Calculated properties

3C-SiC, point defect $\mathrm{Sr_{C}}$, charge +4 / r2SCAN + T-matrix (remark: not checked against measurements; the defect's scattering is probably a little low; a weak resonance can come from the cell's size; rough, as an atom is too loosely held to be harmonic) / resonance frequency for phonon scattering: 1.4 THz